Calculated properties

crystal  symmetry  system  functional  remark  highest phonon wavenumber at q = 0 (without LO–TO splitting) [cm⁻¹]
Lu2RuNi3  R-3m  biaxially strained by -2.4% in the (10-10) plane  HSE06  without LO-TO splitting  295
CSi3  P-6m2  biaxially strained by +2.25% in the (0001) plane  GFN1-xTB (tight binding)  without LO-TO splitting  671